DFT results

When orthorhombic CoGa2O6 (No. 58) (ferromagnetically ordered) is calculated with r2SCAN, the lattice constant a is 4.496 Å, the lattice constant b is 4.946 Å, the lattice constant c is 8.239 Å, the density is 5.337 g/cm³ and the mean distance to the nearest neighbour is 1.851 Å.

We ran r2SCAN on Cd6S2SeTe3 (Cm) and found that its lattice constant a is 14.68 Å, its lattice constant b is 4.441 Å, its lattice constant c is 12.44 Å, its density is 5.422 g/cm³, its mean distance to the nearest neighbour is 2.654 Å and its β of the conventional cell is 114.9 °.